crystal	symmetry	functional	energy relative to the Pmn21 phase [meV atom⁻¹]
SnO	Fm-3m	vdW-DF-cx	251.3
trigonal ordered Ga0.5Al0.5N	P3m1	SevenNet-l3i5+D3(BJ) (machine-learned potential)	1.03